Simulation summary

formula & space group & method & V/N [Å^3/atom] \\
\hline
Ba$_2$Mg$_2$OP$_2$ & I4/mmm, #139 & AM05 & 22 \\
Ru$_3$Ti$_5$ & P4/mmm, #123 & DFT-LDA & 14 \\